PBEsol on rescaled r2SCAN geometries gives a free-standing [100] nanowire (d = 1.7 nm) of TaP (#109) (48 atoms per repeat, as Ta24P24, in a competing spin state with moments of up to 0.3 μB that sum to 0.74 μB) a ΔE per 48-atom cell with respect to the magnetic configuration with moments of up to 0.26 μB totalling 0.45 μB of 0.009 eV.